DFT results

Q: What does DFT-PBEsol give for half-Heusler NbCoGe?
A: The K_0 is 198 GPa.